Simulation summary

Within optB88-vdW//rev-vdW-DF2, the reaction Ni(EtCp)* + H* → Ni* + EtCpH* on Ni/Si-terminated NiSi(010) (axes b < a < c) (EtCpH: 1-ethylcyclopentadiene) (remark: this method puts whole depositions too far uphill) is found to have a reaction energy (each species adsorbed separately) of -0.36 eV.
H<sub>2</sub>* + I* → HI* + H* on the Mo/Si-terminated (110) surface of tetragonal MoSi<sub>2</sub> was studied in rev-vdW-DF2 (remark: not checked against measurements), where its reaction energy (each species adsorbed separately) equals 1.32 eV.
SiHOCH<sub>3</sub>_ad → CH<sub>3</sub>O_ad + SiH_ad on ZrSi<sub>2</sub>(021) (Si-term., c < a < b) was studied in optB88-vdW//rev-vdW-DF2 (remark: not checked against measurements), where its reaction energy (each species adsorbed separately) equals -0.77 eV.
the dissociation of adsorbed N<sub>2</sub>O into adsorbed NO and N on CH<sub>2</sub>CHCH<sub>2</sub>-precovered Rh(111) (3.0 CH<sub>2</sub>CHCH<sub>2</sub> per nm²) (surface cell area 1.01 nm²) was studied in rev-vdW-DF2 (remark: not checked against measurements), where its reaction energy (each species adsorbed separately) equals -1.80 eV.
Within rev-vdW-DF2, the surface reaction CH<sub>3</sub>OH* → CH<sub>3</sub>O* + H* over Mo(321) in the presence of 1.8 adsorbed acac groups per nm² (1.67 nm² cell, acac: acetylacetonate) (remark: not checked against measurements; the layer has a lower arrangement that the search missed) is found to have a reaction energy (each species adsorbed separately) of -1.88 eV.
Within rev-vdW-DF2, the reaction Cu(hfac)(cod)* + H* → Cu(cod)* + Hhfac* on Al/Cu-terminated η2-CuAl(001) (axes b < c < a) (Hhfac: hexafluoroacetylacetone (enol), cod: 1,5-cyclooctadiene, hfac: hexafluoroacetylacetonate) (remark: this method puts whole depositions too far uphill; an adsorbed state has a lower form, perhaps behind a barrier) is found to have a reaction energy (each species adsorbed separately) of -0.47 eV.
Within RPBE//rev-vdW-DF2, the reaction CCHCH2CHCCH2CH2CO* → CCHCH2CHCCHCH2CO* + H* on Pt(111) (remark: not checked against measurements) is found to have a reaction energy (each species adsorbed separately) of 0.16 eV.
Within r²SCAN+rVV10//rev-vdW-DF2, the reaction Ru(C6H6)(chd)* + O* → Ru(C6H6)* + cyclo[CH(O)CH2CH2CHCHCH]* on Ru(10-11) (chd: 1,3-cyclohexadiene) (remark: this method puts whole depositions too far uphill; an adsorbate's ring lies on the surface, and has nearly left its metal) is found to have a reaction energy (each species adsorbed separately) of -2.32 eV.
Within rev-vdW-DF2, CH<sub>3</sub>NH<sub>2</sub>* splitting into CH<sub>3</sub>* and NH<sub>2</sub>* on the (110) facet of D0₂₃-ZrAl<sub>3</sub>, Al-terminated (remark: not checked against measurements) is found to have a reaction energy (each species adsorbed separately) of -1.15 eV.
Within optB88-vdW//rev-vdW-DF2, the reaction Cu(hfac)2* + O* → Cu(hfac)* + CF3C(O)2CHC(CF3)O* on Cu(111) (hfac: hexafluoroacetylacetonate) (remark: this method puts whole depositions too far uphill) is found to have a reaction energy (each species adsorbed separately) of 0.07 eV.
the dissociation of adsorbed N<sub>2</sub>H<sub>4</sub> into adsorbed NH<sub>2</sub>NH and H on CO-precovered Ir(111) (7.8 CO per nm²) (surface cell area 1.03 nm²) was studied in rev-vdW-DF2 (remark: not checked against measurements; the layer rearranges into a higher form than its reference, and a lower one may exist), where its reaction energy (each species adsorbed separately) equals -0.02 eV.
Within optB88-vdW//rev-vdW-DF2, the reaction Al(N(CH3)2)3* + Ni(tmeda)Cl2* → Al(N(CH3)2)3Cl* + Ni(tmeda)Cl* on Al-terminated Ni2Al3(10-11) (tmeda: tetramethylethylenediamine) (remark: this method puts whole depositions too far uphill) is found to have a reaction energy (each species adsorbed separately) of -0.22 eV.